Calculated properties

A surface Al atom (bonded to 9 Al, and to C of the adsorbate; 0.1 Å above the adsorbate-free surface's top heavy atom) beside reacted Mo(CO)6 (split into C6MoO5 (on Al) and O (on Al)) on pristine Al(111) (surface coverage 0.91 nm⁻²) was studied in RPBE ΔSCF on r²SCAN+rVV10 geometries (remark: its lab check passed, but had no case like this; other products may be lower), where its Al 2p3/2 binding energy (referenced to the Fermi level, calibrated to one measured line) equals 72.45 eV and its aluminum 2p3/2 core-electron binding energy shift (ΔCEBE) from the same level in the substrate equals -0.19 eV.